First-principles data

crystal; space group; case; method; result
HfFe4Zr; F-43m; +1% uniaxial strain along [001]; GAM; "density of states within about 0.2 eV of the Fermi level 0.552 states/eV per atom; spin polarisation near the Fermi level -0.11 %; largest spin moment on one atom 2.215 μB"
trigonal AlIn2SbAs2; P-3m1, #164; -; DFT-LDA; density of states within about 0.2 eV of the Fermi level 0.473 states/eV per atom